Simulation summary

crystal	symmetry	case	method	remark	result
a-Si3N4 surface bearing 4.3 NH2 groups and 4.3 NH groups per nm²	-	reaction Mo(CO)6 → MoC6O6(NH2)* (in which the surface's Si-N bond parts, with what it took from the surface in brackets) at a full inhibitor layer of trichloro(propyl)silane (bound by Si(nPr)Cl3 + H* → SiC3H7Cl2* + HCl; 2.6 per nm²), less one molecule per cell,, 1.16 nm² cell	HSE06-D3(BJ)//r²SCAN+rVV10	not checked against measurements; from a constrained structure, not a true saddle; its edge-sharing tetrahedra may be unusually reactive; one patch of a glass that a learned potential made; the slab has a lower form	transition-state energy relative to the separated reactants 1.47 eV; activation energy from the adsorbed state 2.05 eV; change in transition-state energy due to the inhibitor (inhibited − uninhibited, most favorable site on each) 0.59 eV
Ti(NMe2)4 adsorbed on bare bixbyite Y2O3(111)	-	coverage 0.52 per nm², intact	r²SCAN+rVV10	-	shortest bond from adsorbate N to surface Y 2.45 Å; shortest bond from adsorbate Ti to surface O 1.90 Å; maximum adsorption-induced Ti–N bond length change 0.310 Å; maximum adsorption-induced C–H bond length change 0.021 Å; maximum adsorption-induced C–N bond length change 0.019 Å
monoanion [Ru(OH)5(H2O)]⁻ in water solution	-	octahedral, triplet	B3LYP-D4/C-PCM with 12 explicit outer waters	-	mean bond length ⟨Ru–OH⟩ 1.982 Å; ⟨r(Ru–OH2)⟩ 2.154 Å; ⟨nHB⟩ donated to outer-shell waters 6; mean number of hydrogen bonds donated to the solute by outer-shell water molecules 8.7
H atom loss from gaseous CO(OH)2 to form HOCO2	-	parent molecule: carbonic acid	B2GP-PLYP-D3(BJ)//ωB97X-D3(BJ)	not checked against measurements	bond dissociation energy at 0 K 4.72 eV
a-AlN	-	reaction Al-N + H2O → Al-OH + H-N of one molecule with one Al-N bond, at one 1.87 Å bond picked as typical, with the attacked Al bonded to 4 N, and the leaving N to 3 Al at angles of 110° and 114° to the bond, in the product	r²SCAN+rVV10	a learned potential made the glass; other bonds change too; the molecule falls apart with no barrier; the attacked bond doesn't fully break	distance between the attacked Al and the leaving N 1.99 Å; distance between the attacked Al and the O of the molecule 1.86 Å; separation of the migrating hydrogen from the molecule-derived oxygen 2.18 Å; separation between the departing nitrogen and the hydrogen being transferred 1.03 Å
Cu	Fm-3m	freestanding (110) thin film (t = 0.76 nm), 6 atomic layers, with 5.5 O atoms/nm² adsorbed in an ordered layer on the top face	r2SCAN	this method missed its lab check on elements' work functions	WF (avg. of top and bottom faces) 4.98 eV
low-density amorphous InGaZnO4 (5.53 g/cm³)	-	Zn atom (neighbours O at 1.85, 1.97 and 2.02 Å; nearest metal Zn at 2.97 Å; 4.24 Å from the defect) at an O vacancy holding one H (charge 0; as H on metal; the missing O was bonded to 1 In and 2 Ga; nearest metals Ga at 1.7 Å, In at 2.3 Å, Ga at 2.5 Å, Ga at 3.5 Å and Zn at 3.6 Å)	LAK on r²SCAN geometries	a learned potential made the glass; it may ionize in a larger cell; this form is never the stable one in HSE06	s-orbital spin population in the atom's PAW sphere 0.025 electrons; p spin population ρp inside the atom's PAW sphere 0.032 electrons; net spin of d character in the atom's projector augmented-wave sphere 0.013 electrons
Al	Fm-3m	Zn on Al's site at the coherent twin boundary on (111)	r²SCAN (VASP)	-	relaxation volume far from the fault -1.1 Å3
short-circuited capacitor of tetragonal P4mm PbTiO3(001) with Ir-terminated IrAl(001) electrodes	-	16 cation planes thick, ending in TiO2 below and PbO above, CsCl-type IrAl strained to fit the film, abrupt single-domain model, at the top electrode	PBEsol on r²SCAN+rVV10 geometries	the same calculation in r2SCAN+rVV10 missed its lab check; the electrode is strained by up to 8.3%; carriers spilled into the film in r2SCAN+rVV10, so barriers and fields reflect a pinned band edge, not the interface; includes any change in the interface's bonding	Φn(P away from electrode) − Φn(P toward electrode) -0.05 eV
ZrNiSi	Pnma	r2SCAN structure, axes b < a < c	r²SCAN + spin-orbit coupling	-	ballistic conductance per unit area across the (001) plane 0.0806 ×10¹⁵ S/m²; ballistic conductance per unit area across the (100) plane 0.0619 ×10¹⁵ S/m²; ballistic conductance per unit area across the (010) plane 0.0910 ×10¹⁵ S/m²; ballistic conductance per unit area across the (110) plane 0.0868 ×10¹⁵ S/m²; ballistic conductance per unit area across the (101) plane 0.0753 ×10¹⁵ S/m²; ballistic conductance per unit area across the (011) plane 0.0901 ×10¹⁵ S/m²
gaseous Zn(ptac)2(CH4O)2 (CH4O has SMILES CO)	-	from the crystal with space group P-1, 1 formula unit per primitive cell	rev-vdW-DF2	-	dipole moment magnitude 0.51 D; average Zn–O bond length 2.107 Å
H⁺ fragment ion production via e⁻ + SnH3(NCO) → SnH2(NCO) + H⁺ + 2e⁻ in the gas phase	-	-	B2GP-PLYP-D3(BJ)//ωB97X-D3(BJ)	not checked against measurements	thermodynamic threshold energy at 0 K 16.66 eV
oxidative addition IrCl(CO)2(g) + SiH2Cl2(g) → Ir(SiH2Cl)Cl2(CO)2(g)	-	-	CCSD(T)//ωB97X-D3(BJ)	the same calculation in ωB97M-V missed its lab check on activation energies; its basis overbinds saddles with such heavy atoms, so the barrier is probably too low	singlet TS enthalpy relative to isolated reactants (T = 298 K) -30.3 kJ mol⁻¹
gaseous BMe2(NEtMe)	-	name: (ethylmethylamino)dimethylborane	ωB97M-V//ωB97X-D3(BJ)	-	N 2p component of the MO emptied upon vertical ionization 62 %; H 1s component of the MO emptied upon vertical ionization 15 %; C 2p component of the MO emptied upon vertical ionization 11 %; B 2p component of the MO emptied upon vertical ionization 10 %; RMS radius of the orbital vacated by vertical ionization 1.6 Å
SiO2/Si(001) interface	-	Si dangling bond (backed by three Si, a model of the Pb1 centre) near the interface, 0.6 Å into the Si from interface 2, total charge 0, reaction: Si• + H2 → Si-H + H	HSE06	one path at one site in one model; this method missed its lab check	forward barrier height 1.04 eV
Ga-doped wurtzite Al0.75Sc0.25N with Ga on 16.7% of cation sites	-	stress-free, one quasi-random Al28Sc12Ga8N48 cell	PBEsol	the same calculation in r2SCAN+rVV10 missed its lab check	squared thickness-mode coupling factor k_t² 13.9 %
In-Ga-Zn oxide (amorphous, 4:1:1 metal atomic ratio)	-	O atom (bonded to 3 In; 2.96 Å from the defect) at interstitial H (charge +1; as a hydroxyl; nearest metals In at 2.4 Å, In at 2.6 Å, In at 2.7 Å, Zn at 2.7 Å and In at 3.1 Å)	HSE06 on r²SCAN geometries	such values missed their lab check; a learned potential made the glass	nuclear quadrupole coupling constant C_Q of ¹⁷O 5.19 MHz
amorphous SiO2 surface with an OH density of 4.1 nm⁻²	-	reaction Mo(CO)6 → Mo(CO)5* + CO at a full inhibitor layer of 2,2,6,6-tetramethyl-3,5-heptanedione (enol) (bound by Hthd + OH* → C11H19O2* + H2O; 1.4 per nm²), 1.45 nm² cell, gas at 10 Pa	transition-state theory on r²SCAN+rVV10	not checked against measurements; one patch of a glass that a learned potential made; the reference layer relaxed to a lower form; the separated products may be too high; the slab has a lower form; with estimated vibrations	EA (Arrhenius) for volatile product desorption at 250 °C 0.09 eV; log10(A_des / s⁻¹) for the gaseous product at 250 °C 13.5; lg(k_des/s⁻¹) for gaseous product desorption, T = 250 °C 12.7
the gas-phase reaction InH3(NHMe2) → InH3 + HNMe2	-	-	ωB97M(2)//PBE0-D3(BJ)	this method missed its lab check	bond dissociation enthalpy at 298 K 92.3 kJ mol⁻¹
Rh	Fm-3m	randomly located boron interstitial defects (B_i), 2.9 per 100 lattice sites	PBEsol	-	shortest B–B distance 2.81 Å; d_min(B–Rh) 1.97 Å; shortest Rh–Rh distance 2.55 Å
hydrogen–magnesium neutral-atom pair in isolation	-	lowest electronic state found, relative to the separate atoms	scalar-relativistic PBE0	not checked against measurements	pair potential V(r) at r = 1.2 Å 1.003 eV; pair potential V(r) at r = 1.3 Å -0.044 eV; pair potential V(r) at r = 1.4 Å -0.713 eV
the (122) twin boundary in monoclinic HfO2	-	-	r2SCAN	not checked against measurements	work of separation from the relaxed surface energies of the pristine crystal 2.17 J/m2; work of separation of the perfect crystal along the grain boundary planes 3.49 J/m2
SiH2(NHtBu)2 adsorbed on Si(100)-(2×1), with one F on each dimer atom	-	coverage 0.42 per nm², intact	r²SCAN+rVV10	not checked against measurements	adsorption energy, negative when adsorption is favourable -0.63 eV
amorphous Al2O3 with 7.2 OH per nm²	-	reaction Ru(tmm)(CO)3 → Ru(tmm)(CO)2* + CO (Ru(tmm)(CO)3 = tricarbonyl(trimethylenemethane)ruthenium) at a full inhibitor layer of ethanol (bound by EtOH + OH* → C2H5O* + H2O; 5.4 per nm²), 1.11 nm² cell, gas at 10 Pa	transition-state theory on rev-vdW-DF2//r²SCAN+rVV10	not checked against measurements; from a constrained structure, not a true saddle; one patch of a glass that a learned potential made; the slab has a lower form; with estimated vibrations	log10[k(250 °C)/s⁻¹] for the adsorbed precursor state reacting -35.6